Relaxed structures from a DFT study of AlI3 adsorbed on Al/Sc-terminated Al3Sc(111) precovered with 2.5 acac per nm²

They can include metastable forms and reference structures, such as a clean host or a free molecule. Learned potentials proposed many of the starting structures, and made any amorphous part.

A slab (Al85C25H35I3O10Sc28), relaxed in rev-vdW-DF2 with the first 56 atoms held:
186
Lattice="15.3199 0 0 -7.66 13.2674 0 0 0 27.5" pbc="T T F"
Sc 0 0 6
Al 7.66 0 6
Al 2.736 0.948 6
Al 10.396 0.948 6
Sc 5.471 1.895 6
Al 13.131 1.895 6
Al 0.547 2.843 6
Al 8.207 2.843 6
Al 3.283 3.791 6
Sc 10.943 3.791 6
Al -1.641 4.738 6
Al 6.019 4.738 6
Sc 1.094 5.686 6
Al 8.754 5.686 6
Al -3.83 6.634 6
Al 3.83 6.634 6
Al -1.094 7.581 6
Sc 6.566 7.581 6
Al 1.641 8.529 6
Al 9.301 8.529 6
Sc -3.283 9.477 6
Al 4.377 9.477 6
Al -0.547 10.424 6
Al 7.113 10.424 6
Al -5.471 11.372 6
Sc 2.189 11.372 6
Al -2.736 12.32 6
Al 4.924 12.32 6
Al 6.019 0.316 8.364
Al 13.678 0.316 8.364
Al 1.094 1.264 8.364
Sc 8.754 1.264 8.364
Al 3.83 2.211 8.364
Al 11.49 2.211 8.364
Sc -1.094 3.159 8.364
Al 6.566 3.159 8.364
Al 1.641 4.107 8.364
Al 9.301 4.107 8.364
Sc 4.377 5.054 8.364
Al 12.037 5.054 8.364
Al -0.547 6.002 8.364
Al 7.113 6.002 8.364
Al 2.189 6.95 8.364
Sc 9.848 6.95 8.364
Al -2.736 7.897 8.364
Al 4.924 7.897 8.364
Sc 0 8.845 8.364
Al 7.66 8.845 8.364
Al -4.924 9.793 8.364
Al 2.736 9.793 8.364
Al -2.189 10.74 8.364
Sc 5.471 10.74 8.364
Al 0.547 11.688 8.364
Al 8.207 11.688 8.364
Sc -4.377 12.636 8.364
Al 3.283 12.636 8.364
Al 8.159 7.252 10.639
Sc 12.059 0.611 10.747
Sc 2.187 2.526 10.701
Al 9.889 2.568 10.739
Al -0.044 4.408 10.731
Sc 7.665 4.397 10.682
Al 2.716 5.368 10.714
Al 5.427 6.262 10.734
Al 0.543 7.244 10.717
Al 6.026 9.161 10.738
Sc 8.806 10.122 10.698
Al 1.682 12.924 10.726
Al -6.053 12.958 10.729
Al 4.354 0.604 10.824
Al -0.557 1.598 10.753
Al 7.129 1.551 10.759
Al 4.913 3.483 10.795
Al 12.57 3.492 10.769
Al 10.373 5.393 10.767
Sc -2.236 6.354 10.824
Al -4.397 8.204 10.781
Al -1.639 9.181 10.817
Al 1.084 10.082 10.812
Al 3.856 11.03 10.812
Al -3.827 11.088 10.77
Sc -1.103 12.027 10.752
Al 6.61 12.019 10.788
Sc 3.281 8.21 10.895
Al 8.613 5.802 12.921
Al 9.107 8.458 12.939
Al 10.338 1.003 13.035
Al 0.589 2.842 12.956
Al -1.656 4.71 13.037
Al 7.196 10.458 13.001
Al 2.718 0.908 13.064
Sc 5.574 1.855 13.135
Al 13.091 2.002 13.069
Al 8.252 2.838 13.091
Al 3.259 3.806 13.126
Al 6.017 4.724 13.128
Al 3.768 6.427 13.124
Al -0.956 7.619 13.103
Sc 6.484 7.569 13.074
Al -0.504 10.442 13.088
Sc 2.238 11.34 13.149
Al 0.121 13.258 13.117
Sc 1.04 5.597 13.187
Sc -3.337 9.529 13.221
Al -5.456 11.477 13.165
Al 4.973 12.389 13.173
Sc 10.864 3.901 13.32
Al 4.621 9.612 13.318
Al -2.849 12.31 13.309
Sc -0.021 0.065 13.378
Al 1.511 8.454 13.511
Al -3.784 6.663 13.579
O 3.693 2.228 14.264
O 10.423 8.128 14.252
O -2.374 7.703 14.416
O 3.428 12.97 14.367
O 6.792 0.741 14.504
O 3.352 10.144 14.515
O 9.179 3.439 14.69
O 5.446 8.463 14.671
O 6.076 12.541 14.754
O 11.156 5.391 14.932
C 5.596 0.054 15.086
C -4.75 9.267 15.129
Al -0.777 3.188 15.161
C 2.545 9.139 15.236
H 8.456 9.7 15.35
C -2.325 8.699 15.416
H -1.032 11.427 15.513
C 4.151 2.125 15.584
C 4.708 7.828 15.646
H -0.214 8.519 15.703
C -3.478 9.372 15.736
C 3.366 12.979 15.735
H 6.687 3.639 15.803
H 1.228 13.216 15.84
C 4.925 1.086 15.941
C 8.803 3.88 15.888
H 6.028 6.139 15.853
C 3.398 8.097 15.855
H 1.092 10.614 15.948
H 4.231 4.205 16.037
C 9.361 9.558 15.961
C -1.552 12.244 16.034
C 5.697 12.18 15.975
I 0.901 1.115 16.127
H 9.837 1.398 16.223
I 0.617 5.377 16.22
C 10.711 5.471 16.186
C 9.807 0.297 16.338
C -1.131 8.665 16.29
C 1.832 9.9 16.349
H 7.538 2.227 16.403
C 7.537 3.327 16.441
H 6.576 10.315 16.408
C 3.8 3.277 16.454
H 2.714 3.428 16.508
C 5.518 6.891 16.485
H -3.397 10.112 16.533
H -5.79 10.479 16.538
C 4.423 12.491 16.463
C 9.58 4.781 16.611
H 2.904 7.508 16.633
H -2.396 11.823 16.598
H 9.158 8.728 16.667
H 7.672 11.698 16.669
C 6.636 11.359 16.78
H -0.852 12.697 16.763
H -1.05 9.593 16.87
H 2.581 10.462 16.933
H 5.22 1.086 16.999
H -2.773 6.208 16.97
H -4.086 7.412 16.958
H 6.309 7.452 17.015
H -1.194 7.816 16.993
H 1.319 9.211 17.032
I 12.789 2.886 17.069
C 11.466 6.347 17.124
H 4.893 6.376 17.227
H 9.758 0.072 17.412
H 4.195 3.129 17.469
H 7.36 3.674 17.467
H 4.27 12.368 17.536
H 9.27 4.964 17.64
H 6.357 11.361 17.842
H 11.225 6.097 18.165

A slab (Al84C25H35O10Sc28), relaxed in rev-vdW-DF2 with the first 56 atoms held:
182
Lattice="15.3199 0 0 -7.66 13.2674 0 0 0 27.5" pbc="T T F"
Sc 0 0 6
Al 7.66 0 6
Al 2.736 0.948 6
Al 10.396 0.948 6
Sc 5.471 1.895 6
Al 13.131 1.895 6
Al 0.547 2.843 6
Al 8.207 2.843 6
Al 3.283 3.791 6
Sc 10.943 3.791 6
Al -1.641 4.738 6
Al 6.019 4.738 6
Sc 1.094 5.686 6
Al 8.754 5.686 6
Al -3.83 6.634 6
Al 3.83 6.634 6
Al -1.094 7.581 6
Sc 6.566 7.581 6
Al 1.641 8.529 6
Al 9.301 8.529 6
Sc -3.283 9.477 6
Al 4.377 9.477 6
Al -0.547 10.424 6
Al 7.113 10.424 6
Al -5.471 11.372 6
Sc 2.189 11.372 6
Al -2.736 12.32 6
Al 4.924 12.32 6
Al 6.019 0.316 8.364
Al 13.678 0.316 8.364
Al 1.094 1.264 8.364
Sc 8.754 1.264 8.364
Al 3.83 2.211 8.364
Al 11.49 2.211 8.364
Sc -1.094 3.159 8.364
Al 6.566 3.159 8.364
Al 1.641 4.107 8.364
Al 9.301 4.107 8.364
Sc 4.377 5.054 8.364
Al 12.037 5.054 8.364
Al -0.547 6.002 8.364
Al 7.113 6.002 8.364
Al 2.189 6.95 8.364
Sc 9.848 6.95 8.364
Al -2.736 7.897 8.364
Al 4.924 7.897 8.364
Sc 0 8.845 8.364
Al 7.66 8.845 8.364
Al -4.924 9.793 8.364
Al 2.736 9.793 8.364
Al -2.189 10.74 8.364
Sc 5.471 10.74 8.364
Al 0.547 11.688 8.364
Al 8.207 11.688 8.364
Sc -4.377 12.636 8.364
Al 3.283 12.636 8.364
Al 8.162 7.257 10.65
Al -0.548 1.627 10.728
Sc 2.182 2.541 10.722
Al -0.047 4.386 10.719
Sc 7.662 4.399 10.68
Al 2.745 5.366 10.689
Al 5.438 6.277 10.724
Al 0.534 7.265 10.693
Sc 8.802 10.127 10.716
Al 6.59 12 10.745
Al 1.678 12.928 10.742
Al -6.02 12.961 10.695
Al 4.346 0.599 10.821
Sc 12.068 0.609 10.753
Al 7.124 1.549 10.754
Al 9.87 2.544 10.761
Al 4.91 3.49 10.777
Al 12.55 3.497 10.755
Al 10.373 5.385 10.755
Sc -2.235 6.333 10.824
Al -4.396 8.195 10.797
Al -1.643 9.169 10.839
Al 6.022 9.17 10.752
Al 1.091 10.095 10.835
Al 3.843 11.031 10.829
Al -3.816 11.072 10.782
Sc -1.093 12.026 10.779
Sc 3.28 8.212 10.907
Al 8.627 5.797 12.93
Al 13.113 2.054 13.038
Sc 1.101 5.635 12.963
Al 9.108 8.46 12.971
Al 7.203 10.474 13.038
Sc 0.007 0.059 13.065
Al 2.668 0.923 13.075
Al 10.376 1.003 13.051
Sc 5.538 1.887 13.098
Al 8.227 2.837 13.08
Al -1.548 4.681 13.111
Al 6.012 4.729 13.119
Al 3.785 6.431 13.141
Al -0.954 7.545 13.127
Sc 6.488 7.568 13.069
Al -0.516 10.421 13.115
Al 7.748 0.06 13.215
Al 0.527 2.86 13.209
Al 3.23 3.813 13.184
Sc 2.233 11.367 13.21
Al -5.454 11.482 13.173
Al 5.004 12.385 13.193
Sc 10.874 3.883 13.284
Sc -3.353 9.482 13.263
Al 4.641 9.64 13.386
Al -2.846 12.251 13.355
Al 1.497 8.443 13.508
Al 11.492 6.612 13.608
O 3.719 2.129 14.305
O 10.398 8.088 14.31
O -2.401 7.644 14.416
O 3.523 12.828 14.432
O 6.596 0.753 14.557
O 3.32 10.097 14.558
O 6.225 12.973 14.598
O 9.194 3.408 14.653
O 5.467 8.462 14.696
O 11.269 5.26 14.952
C 2.536 9.054 15.242
C -4.753 9.209 15.205
C -2.137 13.185 15.168
H 8.454 9.708 15.434
C -2.333 8.596 15.457
C 4.72 7.756 15.611
H -0.82 11.473 15.556
C 3.844 1.799 15.656
H -0.216 8.392 15.703
H 6.102 6.111 15.778
C 3.398 7.987 15.803
C -3.477 9.275 15.809
C 3.564 13.015 15.787
H 6.733 3.69 15.886
C 8.873 3.764 15.894
C 6.049 13.052 15.912
C 4.629 0.767 16.016
C 9.358 9.524 16.038
H 1.055 10.447 16.044
H 9.539 1.017 16.09
C -1.45 12.193 16.099
H 1.483 12.566 16.129
C 10.862 5.252 16.229
H 7.491 2.163 16.296
H 1.989 2.681 16.264
C -1.125 8.501 16.312
C 9.911 0.029 16.424
H 0.115 0.94 16.377
C 7.586 3.25 16.442
C 5.527 6.796 16.428
C 1.84 9.761 16.4
H 8.031 12.459 16.44
H 3.402 3.722 16.489
H 2.901 7.345 16.537
C 4.766 13.08 16.468
C 3.052 2.676 16.563
H -3.376 9.992 16.625
H -5.767 10.427 16.636
C 9.732 4.563 16.653
H 9.131 8.686 16.727
H -2.201 11.628 16.669
C 7.301 13.253 16.684
H -0.813 12.741 16.822
H -1.028 9.39 16.948
H -3.658 7.101 16.992
H 6.258 7.353 17.04
H -1.184 7.609 16.964
H 2.591 10.344 16.964
H 4.626 0.542 17.089
H -2.556 5.713 17.072
H 4.888 6.2 17.094
H 1.38 9.043 17.092
C 11.709 6.016 17.188
H 9.996 0.042 17.519
H 7.479 3.5 17.506
H 4.705 13.216 17.548
H 3.139 2.345 17.606
H 9.468 4.683 17.705
H 14.784 0.005 17.767
H 11.396 5.836 18.224
